Calculations on SSeTi in P-3m1, trigonal with DFT-LDA yield a DOS within ~0.2 eV of EF of 0.294 states/eV per atom.
With optB88-vdW, we obtain for Al4CuIr in C2/m, monoclinic a DOS within ~0.2 eV of EF of 0.270 states/eV per atom.
With r²SCAN+SOC, we obtain for Ca2Au3 in P-3m1 (on the lattice of Ca2Cu3) a DOS within ~0.2 eV of EF of 0.366 states/eV per atom.
With r²SCAN+D3(BJ), we obtain for Pt2SSe5Ta in P3m1, trigonal (+1.6% (0001) biaxial strain) a DOS within ~0.2 eV of EF of 0.266 states/eV per atom, an energy difference ΔE with respect to the unstrained lattice of 5.884 meV/atom and an average in-plane stress (σxx + σyy)/2 (tensile > 0) of 2.687 GPa.